Calculated properties

Compound & Symmetry & System & Functional & Remark & Result & lab value \\
\hline
PtAg$_3$(1 0 0) surface & I4/mmm & film 6.1 angstroms in thickness & DFT-HSE06 & - & calculated energy band gap 0.00 eV & - \\
V$_4$MnAl & P4/mmm & - & DFT-HSE06 & - & DOS within ~0.4 eV of E$_F$ 0.724 states/eV per atom & - \\
TaW$_2$S$_4$Se$_2$ & Cm & two-dimensional structure, 1L & DFT-r2SCAN & - & calculated energy band gap 0.00 eV & - \\
Hf$_3$Co$_2$Cu(1 1 0) surface & P4/mmm & film 6.7 angstroms in thickness & DFT-r2SCAN & - & surface energy 1.82 J/m² & - \\
FeNi$_2$(0 0 1) surface & Cmcm & film 5.2 angstroms in thickness & HISS & doubtful: the cells may be in different spin or electronic states, so their differences needn't come from the stated change & DOS within ~0.2 eV of E$_F$ 0.166 states/eV per atom; degree of spin polarisation around E$_F$ 45.02 %; largest atomic spin magnetic moment 3.494 μB & - \\
Sr$_2$MgP$_2$ & Cmc2$_1$ & - & DFT-r2SCAN & - & Debye temperature from elastic constants 341.2 K & - \\
Ca2V3O8 & C2/m & - & DFT-HSE06 & - & calculated energy band gap 2.47 eV & - \\
Sn$_3$GeSSe$_7$ & Cm & Te replacing Se (TeSe) (site 6 of 7), substitution level 1/21 & r2SCAN+D3(BJ) & - & ΔE$_{sub}$ 0.61 eV & - \\
InGa$_6$P$_3$Sb$_4$ & Cm & neutral antisite Ga on the Sb sublattice (GaSb) (site 3 of 4), 42-atom simulation cell, with respect to the elemental phases & PET-OMAD-S (machine-learned potential) & - & E$_{form}$ 0.96 eV & - \\
CdRhF$_6$ & R-3 & neutral O interstitial (O$_\text{i}$), cell size N$_{atoms}$ = 32 & B3PW91 & - & calculated gap between the highest occupied and lowest unoccupied levels 2.301 eV; net spin magnetization integrated over the cell 4 μB; largest atomic spin magnetic moment 0.774 μB & - \\
Al$_5$PSb$_4$(11-20) surface & R3m & film 6.4 angstroms in thickness & DFT-HSE06 & - & electron affinity χ 4.79 eV & - \\
Ta$_4$AlC$_3$ & P6$_3$/mmc & Pd replacing Ta (PdTa) (6-fold site), with 3.12% palladium & DFT-r2SCAN & - & DOS within ~0.4 eV of E$_F$ 0.304 states/eV per atom & - \\
Mg$_3$Sn$_5$O$_8$ & Cmm2 & two-dimensional structure, 1L & rev-vdW-DF2 & doubtful & valence band maximum below the vacuum level 5.08 eV & - \\
RuAl2 & Fddd & (010) surface, 8.0 Å film & MACE-MPA-0 (machine-learned potential) & - & surface energy 1.96 J/m² & - \\
aluminium diboride(11-20) surface & P6/mmm & film 7.5 angstroms in thickness & r2SCAN+D3(BJ) & - & DOS within ~0.2 eV of E$_F$ 0.177 states/eV per atom & - \\
In$_2$TiO$_3$(1 0 0) surface & Pnma & film 12.0 angstroms in thickness & DFT-r2SCAN & - & electron affinity χ 3.29 eV & - \\
PtPd3Se8 & C2/m & - & mBEEF & - & DOS within ~0.4 eV of E$_F$ 0.323 states/eV per atom & - \\
Nb$_2$F$_5$ & Im-3m & neutral vacancy on the F sublattice (VF) (site 2 of 2), cell size N$_{atoms}$ = 42 & DFT-HSE06 & doubtful: the average over energy may be far from the value at the Fermi level itself, and can even change the other way & DOS within ~0.4 eV of E$_F$ 0.098 states/eV per atom & - \\
Mg$_6$SeS$_5$ & Pm & - & DFT-r2SCAN & - & calculated energy band gap 3.75 eV & - \\
V$_6$PtAl & Pm-3 & - & DFT-r2SCAN & - & lattice constant a 4.777 angstrom & - \\
Rh$_2$NiInC & P4/mmm & - & PET-OMat-S (machine-learned potential) & - & elastic constant C$_{44}$ 43.76 GPa; Poisson's ratio (Hill) 0.368; longitudinal wave velocity of the polycrystalline aggregate 5.281 km s⁻¹; v$_t$ (polycrystal) 2.410 km s⁻¹; Debye temperature from elastic constants 342.3 K & - \\
9R Li & R-3m & (0001) surface, 5.0 Å film & DFT-PBEsol & - & workfunction 3.45 eV & Li (bcc, Im-3m): work function = 2.9 eV (polycrystal, field emission) \\
Pd$_8$PtTe$_6$ & P1 & distant dopant pair & DFT-r2SCAN & - & DOS within ~0.4 eV of E$_F$ 0.529 states/eV per atom; energy of the pair relative to the two isolated defects 0.096 eV & - \\
Rh$_3$NiB$_2$ & C2/m & - & HSE12s & - & DOS within ~0.4 eV of E$_F$ 0.412 states/eV per atom & - \\